stannite-type Cu$_2$FeSnSe$_4$, uniaxial strain ∥ [110]: -1.5%, transverse dimensions constant | DFT-PBEsol | DOS near E$_F$ (about ±0.2 eV) 0.454 states/eV per atom | degree of spin polarisation around E$_F$ -44.14 % | highest spin magnetic moment among all atomic sites 2.945 μB | strain energy E$_s$ 1.688 meV atom⁻¹ | longitudinal stress in uniaxial tension (+) or compression (−) -1.523 GPa
MgLa2BiO6 [R-3] | PW91 | DOS near E$_F$ (about ±0.2 eV) 0.444 states/eV per atom